According to r2SCAN meta-GGA, MgMnS4Ti (Imma, #74) has a ρ_calc of 3.03 g/cc, an energy relative to the most stable decomposition products of 67 meV per atom, an energy of cohesion of 4.44 eV per atom and a D(EF) of 0.21 per eV per atom.